Simulation summary

Compound; System; Functional; Remark; Segregation energy of the most favorable segregation site, with respect to an interstitial site in bulk NiAl (negative for binding) [eV]
interstitially dissolved F at the [11̄0] symmetric tilt Σ3 (111) grain boundary in CsCl-type NiAl; solute coverage of one atom per 0.57 nm²; RPBE; not checked against measurements; -1.35